First-principles data

r2SCAN+D3 gives Sb5O7I [P21/c] an energy of formation of -1.3 eV per atom.

r2SCAN-L predicts that BaCuSeF [P4/nmm] has an energy of formation of -2.2 eV per atom.